Calculated properties

- Ta5Nb2MoC8 (space group C2/m), vanadium substitutional on Nb, 1/4 substitution: GGA-PBEsol substitution energy 0.5 eV
- AgAlS2 (space group P3m1), As substitutional on Ag (AsAg), 1/9 substitution: HSE (remark: doubtful: it includes the strain energy of another functional's geometry) substitution energy 1.9 eV
- Ba2Pt3CuGe4 (space group C222), Ni substitutional on Pt (NiPt) (4-fold site), 1/9 substitution: HSE substitution energy 1.1 eV
- Ti2GaN (space group P63/mmc), Mo substituting for Ti, 1 in 16: r²SCAN substitution energy 2.0 eV
- Mn4Ir7Ge6 (space group Im-3m), Mg substitutional on Mn (MgMn), 1/8 substitution: r²SCAN (remark: not the ground state) substitution energy -0.5 eV
- AgHg2GaSe4 (space group I-42m), In substituting for Hg, 1 in 8: r²SCAN substitution energy -0.4 eV
- chalcopyrite MgGeAs2, Co substitutional on Ge (CoGe), 1/10 substitution: LDA (remark: doubtful: it includes the strain energy of another functional's geometry) substitution energy 1.8 eV
- Ti2C (space group I4_1/amd), Ta substitutional on Ti (TaTi), 1/16 substitution: BEEF-vdW substitution energy 0.2 eV
- Zn2SiO4-V (space group Imma), In substituting for Zn (site 2 of 3), 1 in 8: GGA-PBEsol substitution energy 1.8 eV
- Zr2V3Ir (space group R-3m), Mn substituting for V, 1 in 12: GGA-PBEsol substitution energy -0.1 eV
- rutile GeO2 (space group P42/mnm), P substituting for Ge, 1 in 16: HSE (remark: doubtful: it includes the strain energy of another functional's geometry) substitution energy 2.1 eV
- SiS2 (space group P21/c), Sb substituting for Si, 1 in 12: HSE06+D3(BJ) (remark: doubtful: it includes the strain energy of another functional's geometry) substitution energy 2.9 eV
- orthorhombic Cu2GeSe3 (space group Imm2), Ru substituting for Cu, 1 in 10: r2SCAN+rVV10 substitution energy 1.8 eV
- Ge5Si (space group P21), Sn substituting for Ge (site 2 of 5), 1 in 20: GGA-PBEsol substitution energy 0.4 eV
- CsNbCl6 (space group R-3m), Ta substitutional on Nb (TaNb), 1/4 substitution: r2SCAN+rVV10 substitution energy -0.5 eV
- Pb6SSe2Te3 (space group P3m1), Br substituting for Se (site 2 of 2), 1 in 8: HSE (remark: doubtful) substitution energy 0.2 eV
- InAs, Au substitutional on In (AuIn), 1/16 substitution: WC (remark: doubtful: it includes the strain energy of another functional's geometry) substitution energy 1.2 eV
- BaOsF6 (space group R-3m), Pb substitutional on Ba (PbBa), 1/4 substitution: r2SCAN+rVV10 substitution energy 5.6 eV
- Ca2IrGaO6 (space group C2/m), Al substitutional on Ga (AlGa), 1/4 substitution: PET-OMat-S (machine-learned potential) substitution energy -3.1 eV
- Hf3Zr4TiN8 (space group R-3m), Se substitutional on N (SeN) (next to 3 Hf and 3 Zr), 1/16 substitution: GGA-PBEsol substitution energy 5.1 eV
- Sc4BiSb2 (space group I-42d), Ge substituting for Sb, 1 in 8: SevenNet-0 (machine-learned potential) substitution energy 0.0 eV
- Cs2LiAlCl6 (space group Fm-3m), Pb substitutional on Al (PbAl), 1/4 substitution: r²SCAN substitution energy 3.2 eV
- CuAlSeTe (space group I2_12_12_1), S substitutional on Se (SSe), 1/8 substitution: vdW-DF3-opt2 (remark: doubtful: it includes the strain energy of another functional's geometry) substitution energy -0.5 eV
- Hf3Ir2CuAl3 (space group P31m), Au substitutional on Ir (AuIr), 1/6 substitution: HSE (remark: doubtful: it includes the strain energy of another functional's geometry) substitution energy 1.3 eV
- Sc5As4Se (space group C2/m), Bi substitutional on As (BiAs) (site 2 of 2), 1/12 substitution: optPBE-vdW (remark: doubtful: it includes the strain energy of another functional's geometry) substitution energy 1.9 eV
- Ta5Ti3C8 (space group C222), Nb substitutional on Ti (NbTi) (site 2 of 2), 1/6 substitution: r2SCAN+D3(BJ)-ATM+SOC (remark: doubtful: it includes the strain energy of another functional's geometry) substitution energy 1.0 eV
- Hf3ZrO (space group P1), P substitutional on O (PO) (next to 5 Hf and 1 Zr), 1/6 substitution: LDA (remark: doubtful: it includes the strain energy of another functional's geometry) substitution energy 5.0 eV
- AgNCO (space group P2_1/m), As substitutional on N (AsN), 1/8 substitution: PET-OMat-S+D3(BJ) (machine-learned potential) substitution energy 1.6 eV
- Ta3W3Mo2 (space group Amm2), Nb substitutional on Ta (NbTa) (next to 2 Mo, 2 Ta and 4 W), 1/12 substitution: GGA-PBEsol substitution energy 0.1 eV
- perovskite YGaO3 (space group Pnma), Ba substituting for Y, 1 in 8: r²SCAN substitution energy 5.5 eV
- InGaAl2Sb4 (space group I-4), Cd substitutional on In (CdIn), 1/5 substitution: r2SCAN+rVV10 (remark: doubtful) substitution energy 0.7 eV
- CdHg2ZnS4 (space group P3m1), Bi substitutional on Cd (BiCd), 1/4 substitution: vdW-DF3-opt2 (remark: doubtful: it includes the strain energy of another functional's geometry) substitution energy 1.9 eV